RuCa3LiO6 (R-3c, No. 167) by HSE06 hybrid DFT -> calculated Eg 2.85 eV
DyZrSn (I4/mmm) by r2SCAN meta-GGA (remark: 4f moments left out) -> max. atomic moment 0.67 Bohr magnetons, magnetisation μ0M 0.22 T, absolute value of the spin polarization at EF 8 %, lowest energy among non-FM spin configurations, referenced to FM 32 meV per magnetic atom